compound	space group	system	theory	remark	isotropic HFCC of gold-197 [MHz]	¹⁹⁷Au hyperfine anisotropy parameter (A∥ − a_iso)/2 [MHz]
4H-SiC	P63mc	Au on Si's site, 4H polytype, charge -1, spin 1, on the hexagonal site of Si, about Cs symmetry, nucleus: Au with 4 C at 2.13 to 2.14 Å, part of the defect and with the most spin	r2SCAN on HSE06 geometries	transition-metal guests' couplings missed their lab check; the ground state is unsure; the orbital term is left out, and may be large	-61.7	-10.9